When VTlF2(11-20) surface (R-3m) (d_slab = 4.9 Å) is calculated with r2SCAN, the magnetization M is 0.75 μB per atom.
When a sheet of RhMnSe4 (P2/m) (1 layer) is calculated with r2SCAN+rVV10, the magnetization M is 0.46 μB per atom.
We ran PBEsol on a (110) film of Cs2TlMnCl6 (about 8 Å thick (on the ordered crystal's own axes)) and found that its magnetization M is 0.40 μB per atom.
When FeRhCoGa(110) surface (F-43m) (d_slab = 6.2 Å) is calculated with HSE06, the magnetization M is 1.30 μB per atom.
When Co4NiPtAl6 (C2/m) is calculated with r2SCAN+rVV10, the magnetization M is 0.23 μB per atom.
We ran HSE06 on Sr2CuP2O8(001) surface (C2/m) (d_slab = 6.3 Å) (remark: not the ground state) and found that its magnetization M is 0.08 μB per atom.
We ran HSE06 on a (001) film of NiCu (about 12 Å thick, with Ru for the outermost Cu) and found that its magnetization M is 0.76 μB per atom.
We ran r2SCAN on EuRhSi3 (I4mm) and found that its magnetization M is 1.34 μB per atom.
When PuCl3(0001) surface (P63/m) (d_slab = 6.2 Å) is calculated with r2SCAN (remark: doubtful: the cell isn't fully relaxed), the magnetization M is 1.25 μB per atom.
We ran PBEsol on MnPtCu2 (I4/mmm) and found that its magnetization M is 1.02 μB per atom.
We ran r2SCAN on GdCuCd (P-62m) and found that its magnetization M is 2.55 μB per atom.
We ran r2SCAN on Mo3PbO8 (Immm) and found that its magnetization M is 0.33 μB per atom.
We ran HSE12s on the (11-20) surface of Pd2NiAu (R-3m) (8.3 Å film) and found that its magnetization M is 0.48 μB per atom.
We ran LDA on LiMnCl3 (R-3) and found that its magnetization M is 1.00 μB per atom.
We ran PBEsol on a (110) thin film of CoFe (approximately 8 Å thick, with Pt on the outermost Fe sites) and found that its magnetization M is 1.64 μB per atom.
We ran r2SCAN on the (100) surface of MnCo5Zn2 (I4/mmm) (4.0 Å film) and found that its magnetization M is 1.60 μB per atom.